{"formula": "α-cristobalite SiO2(101) with 2.4 OSiMe3 and 2.4 OH per nm²", "case": "reaction O-H* + WF6 → O-WF5* + HF (first ligand exchange), simulation cell of area 1.63 nm²", "xc": "HSE06-D3(BJ)//r²SCAN+rVV10 with a ωB97M-V cluster correction", "remark": "r2SCAN+rVV10 missed its lab check on barriers", "intrinsic activation energy (adsorbed state to transition state) [eV]": 1.11, "ΔE‡ relative to separated reactants [eV]": 0.75, "activation barrier for the reverse reaction, starting from the adsorbed products [eV]": 1.17, "overall barrier Eb (biggest climb from any state to a downstream state, up to and including desorption) [eV]": 1.11}